Computed values

r2SCAN+rVV10 predicts that tetragonal Al1 Cu2 Ga1 Te4 (space group I-42m) has a bulk over shear modulus of 2.15, a longitudinal sound speed of 4.10 km/s, a transverse sound speed of 2.20 km/s, a mean sound speed of 2.45 km/s, a Debye temperature of 244 K and a minimum lattice thermal conductivity of 0.53 W/(m K). r2SCAN+rVV10 gives orthorhombic C$_6$H$_2$CaO$_4$S (space group Pbcm) a bulk over shear modulus of 3.44, a longitudinal sound speed of 5.81 km/s, a transverse sound speed of 2.66 km/s, a mean sound speed of 3.00 km/s, a Debye temperature of 392 K and a minimum lattice thermal conductivity of 1.2 W/(m K). r2SCAN+rVV10 predicts that GeN4H10F6 (space group P21/c) has a bulk over shear modulus of 1.73, a longitudinal sound speed of 4.49 km/s, a transverse sound speed of 2.56 km/s, a mean sound speed of 2.85 km/s, a Debye temperature of 429 K and a minimum lattice thermal conductivity of 1.4 W/(m K). r2SCAN predicts that monoclinic Cu2 In1 Mg2 (space group C2/m) (remark: metallic, and in good metals electrons carry most of the heat) has a bulk over shear modulus of 2.36, a longitudinal sound speed of 4.56 km/s, a transverse sound speed of 2.37 km/s, a mean sound speed of 2.65 km/s, a Debye temperature of 304 K and a minimum lattice thermal conductivity of 0.77 W/(m K). r2SCAN+rVV10 gives tetragonal La1 S4 Ta1 (space group I4$_1$/amd) a bulk over shear modulus of 3.56, a longitudinal sound speed of 4.18 km/s, a transverse sound speed of 1.89 km/s, a mean sound speed of 2.13 km/s, a Debye temperature of 209 K and a minimum lattice thermal conductivity of 0.48 W/(m K). r2SCAN predicts that tetragonal Ga2 S1 Si1 (space group I-42d) has a bulk over shear modulus of 1.68, a longitudinal sound speed of 5.66 km/s, a transverse sound speed of 3.26 km/s, a mean sound speed of 3.62 km/s, a Debye temperature of 387 K and a minimum lattice thermal conductivity of 0.88 W/(m K). r2SCAN+rVV10 gives orthorhombic Ba1 Se2 Zn1 (space group Pnma) a bulk over shear modulus of 2.27, a longitudinal sound speed of 3.57 km/s, a transverse sound speed of 1.88 km/s, a mean sound speed of 2.10 km/s, a Debye temperature of 204 K and a minimum lattice thermal conductivity of 0.43 W/(m K). r2SCAN+U predicts that TbCrO4 (space group I41/a) has a bulk over shear modulus of 2.55, a longitudinal sound speed of 6.16 km/s, a transverse sound speed of 3.12 km/s, a mean sound speed of 3.50 km/s, a Debye temperature of 458 K and a minimum lattice thermal conductivity of 1.3 W/(m K). r2SCAN+U predicts that triclinic Mg2 Mn1 O6 Ta1 (space group P1) has a bulk over shear modulus of 1.91, a longitudinal sound speed of 7.01 km/s, a transverse sound speed of 3.89 km/s, a mean sound speed of 4.34 km/s, a Debye temperature of 587 K and a minimum lattice thermal conductivity of 1.7 W/(m K). r2SCAN+rVV10 predicts that C12H12AgN3O3S (space group P-1) has a bulk over shear modulus of 2.53, a longitudinal sound speed of 3.28 km/s, a transverse sound speed of 1.67 km/s, a mean sound speed of 1.87 km/s, a Debye temperature of 258 K and a minimum lattice thermal conductivity of 0.79 W/(m K). r2SCAN gives hexagonal Cd2 Pr1 (space group P6/mmm) (remark: metallic, and in good metals electrons carry most of the heat) a bulk over shear modulus of 2.07, a longitudinal sound speed of 3.27 km/s, a transverse sound speed of 1.77 km/s, a mean sound speed of 1.98 km/s, a Debye temperature of 198 K and a minimum lattice thermal conductivity of 0.43 W/(m K). r2SCAN predicts that monoclinic Au1 Ni1 Zn1 (space group Cm) (remark: metallic, and in good metals electrons carry most of the heat) has a bulk over shear modulus of 3.13, a longitudinal sound speed of 4.17 km/s, a transverse sound speed of 1.97 km/s, a mean sound speed of 2.22 km/s, a Debye temperature of 276 K and a minimum lattice thermal conductivity of 0.79 W/(m K).